{"formula": "amorphous phase of In-Ga-Zn-O with 5:1:3 cation stoichiometry", "case": "O atom (bonded to 3 In and 1 Zn; 3.92 Å from the defect) at an O vacancy with one H 2.4 Å away (charge -1; as H on metal; the missing O was bonded to 2 In, 1 Ga and 1 Zn; the metals nearest to the vacant site are In at 1.5 Å, In at 1.8 Å, Zn at 2.6 Å, Ga at 2.9 Å and Zn at 3.7 Å)", "xc": "r2SCAN", "remark": "such values missed their lab check; a learned potential made the glass; it may ionize in a larger cell; metals trap two of the electrons, and in HSE06 such forms are almost never as stable as charge +1", "¹⁷O quadrupole coupling constant (C_Q) [MHz]": -1.77, "quadrupolar asymmetry parameter ηQ": 0.85}
{"formula": "hydroxylated β-Ga2O3(010), with 5.8 terminal OH and 5.8 bridging OH per nm²", "case": "reaction O-H* + ZnCl2 → O-ZnCl* + HCl (first ligand exchange), 1.37 nm² cell", "xc": "ωB97M-V//r²SCAN+rVV10", "remark": "r2SCAN+rVV10 missed its lab check on barriers; a higher saddle may lie on the way; a lower path may exist; the saddle covers only a later part of the step; the saddle covers only part of the step", "reverse reaction barrier relative to the adsorbed product state [eV]": 0.67}
{"formula": "pristine RuAl(110)", "case": "ordered monolayer of the carboxylic acid C12H25NO2 (R-COOH → RCOO* + ½ H2, R = 11-aminoundecyl), areal density 3.99 nm⁻², 1-molecule supercell", "xc": "optB88-vdW on rev-vdW-DF2 geometries", "remark": "this kind of calculation missed its lab check; r2SCAN+rVV10's magnetism here may be an artefact; such changes were mostly too negative; noisy by about 0.05 eV", "WF shift vs. uncoated substrate [eV]": -2.21}
{"formula": "Rh(C2H4)2(acac) adsorbed on Rh(111) precovered with 7.6 CO per nm²", "case": "1.57 nm² cell, acac: acetylacetonate", "xc": "RPBE//rev-vdW-DF2", "remark": "the same calculation in rev-vdW-DF2 missed its lab check on clean surfaces; it may split as it lands", "adsorption energy difference from the bare surface (positive if weaker) [eV]": 2.09}
{"formula": "Ni(PF3)3 adsorbed on Al-terminated Ni2Al3(10-11)", "xc": "rev-vdW-DF2", "remark": "some starts fell apart, so it may be short-lived", "sum of net atomic Bader charges over the adsorbate [e]": -1.21, "ΔΦ (after minus before adsorption) at one adsorbate per 1.93 nm² [eV]": 0.39, "highest adsorbate normal-mode frequency (harmonic approximation) [cm⁻¹]": 839}
{"formula": "N replacing O near the interface of an amorphous HfO2 layer on amorphous InGaZn4O7", "case": "4.0 Å from interface 2 in a-InGaZn4O7, coordinated by 1 Ga and 2 Zn", "xc": "HSE06", "remark": "one site in one model; this method missed its lab check", "A_iso(14N) of the atom with the highest spin population, q = +4 [MHz]": 54.8}
{"formula": "O vacancy in the vicinity of the a-Al2O3/a-ZrO2 interface", "case": "within non-crystalline Al2O3, 0.1 Å from interface no. 1", "xc": "r2SCAN", "remark": "one site in one model; one charge is only metastable; the glass itself may hold the carrier; the defect moves or rebonds away from this site; a nearby site is lower; a lower state of another sort isn't counted; the same calculation in HSE06 missed its lab check", "thermodynamic charge-state transition energy (+1/0) measured from the valence band top of amorphous ZrO2 [eV]": 4.76}
{"formula": "WF6 adsorbed on α-cristobalite SiO2(101) with 4.9 Cl per nm²", "case": "intact molecule, surface coverage 0.61 nm^-2", "xc": "r²SCAN+rVV10", "remark": "not checked against measurements", "adsorption energy (negative if bound) [eV]": -0.31}
{"formula": "gaseous SbF3", "case": "name: antimony trifluoride", "xc": "G0W0@ωB97X-D3(BJ)//ωB97X-D3(BJ)", "remark": "not checked against measurements", "vertical ionization energy from occupied level 2 (counted from the HOMO, degenerate levels as one) [eV]": 14.9, "vertical ionization energy from occupied level 3 (counted from the HOMO, degenerate levels as one) [eV]": 15.5, "vertical ionization energy from occupied level 4 (counted from the HOMO, degenerate levels as one) [eV]": 16.2, "vertical ionization energy from occupied level 5 (counted from the HOMO, degenerate levels as one) [eV]": 16.7, "vertical ionization energy from occupied level 6 (counted from the HOMO, degenerate levels as one) [eV]": 20.2, "vertical ionization energy from occupied level 7 (counted from the HOMO, degenerate levels as one) [eV]": 36.5}
{"formula": "InAs", "sg": "F-43m", "case": "in shear on (111) along [11-2], other stresses relaxed", "xc": "r2SCAN", "remark": "on a coarse k-mesh that may miss the band edges", "band gap at the r2SCAN maximum stress [eV]": 0.12}
{"formula": "α-As2Te3", "sg": "C2/m", "case": "Bi on As's site, on the 4i site with 3 Te neighbours at a mean 2.67 Å", "xc": "DD-RSH-CAM", "Bi–Te nearest-neighbour bond length for charge 0 [Å]": 2.89, "Bi displacement from the ideal lattice site, charge state 0 [Å]": 0.35}
{"formula": "gaseous HfF", "case": "name: hafnium monofluoride", "xc": "binary-encounter-Bethe (BEB) theory on G0W0 levels//ωB97X-D3(BJ)", "remark": "not checked against measurements", "maximum total electron ionization cross section σ_max [Å²]": 7.32, "electron energy at the peak of the ionisation cross section [eV]": 58}